* gas-phase dissociative electron attachment e⁻ + TiCl3(NEtMe) → TiCl3 + NEtMe⁻: r2SCAN-D4//ωB97X-D3(BJ) (remark: not checked against measurements) thermochemical threshold at 0 K 2.68 eV
* reaction NH2OH(g) + e⁻ → HONH⁺(g) + H(g) + 2e⁻, parent molecule: hydroxylamine: r2SCAN-D4//ωB97X-D3(BJ) thermochemical threshold at 0 K 13.12 eV
* the gas-phase dissociative ionization e⁻ + WO2Cl2 → WO2Cl + Cl⁺ + 2 e⁻: B2GP-PLYP-D3(BJ)//ωB97X-D3(BJ) (remark: not checked against measurements) thermochemical threshold at 0 K 17.61 eV
* ionizing electron–GaCl2(PH3) collision in the gas phase that yields the GaCl2 cation, a neutral PH3 fragment and 2 free electrons: PBE0-D3(BJ)//ωB97X-D3(BJ) (remark: not checked against measurements) thermochemical threshold at 0 K 8.69 eV
* reaction CrBr4(g) + e⁻ → CrBr3⁺(g) + Br(g) + 2e⁻: CCSD(T)//ωB97X-D3(BJ) (remark: not checked against measurements; some of this molecule's thresholds have a large triples correction; a ground state's spin is unsure) thermochemical threshold at 0 K 11.64 eV
* gas-phase dissociative ionization e⁻ + HfI(NMe2)3 → HfI(NMe2)2⁺ + NMe2 + 2 e⁻: r2SCAN-D4//ωB97X-D3(BJ) (remark: not checked against measurements) thermochemical threshold at 0 K 9.97 eV
* gas-phase dissociative electron attachment e⁻ + SiMeBr → SiBr⁻ + CH3: ωB97M-V//ωB97X-D3(BJ) (remark: not checked against measurements) thermochemical threshold at 0 K 1.93 eV
* the gas-phase dissociative ionization e⁻ + TeOF → TeF + O⁺ + 2 e⁻: CCSD(T)//ωB97X-D3(BJ) (remark: not checked against measurements) thermochemical threshold at 0 K 17.43 eV